Calculated properties

Within HISS, an O vacancy with 2 N in place of 2 O beside it near the interface of amorphous SiO2 on amorphous InGaZnO4 (0.8 Å into the amorphous InGaZnO4 from interface 1) (remark: one site in one model; shallow levels aren't counted; involves a charge at which two N have bonded as N2 or its anion; includes a wider rearrangement of the stack; its depth differs with its charge) is found to have a stable charge with the Fermi level at the VBM of amorphous InGaZnO4 of 6 e.